DFT results

| compound | system | method | remark | activation barrier (from the start of the path) [eV] | transition-state energy (relative to the separated reactants) [eV] | reverse barrier (from the adsorbed products) [eV] | overall barrier (largest rise from any state to a later one, desorption included) [eV] |
|---|---|---|---|---|---|---|---|
| α-cristobalite SiO2(101) with a single-silanol surface concentration of 4.9 × 10¹⁴ cm⁻² | reaction Zn-O-H* + TiCl4 → Zn-O-TiCl3* + HCl (next cycle's ligand exchange; following O-H* + ZnMe2 → O-ZnMe* + CH4 and then O-ZnMe* + H2O → O-Zn(OH)* + CH4; the grafted Zn is bonded to one O and one OH of the surface), simulation cell of area 1.63 nm² | rev-vdW-DF2//r2SCAN+rVV10 | r2SCAN+rVV10 missed its lab check on barriers; other bonds change too | 0.87 | -0.44 | 0.16 | 0.99 |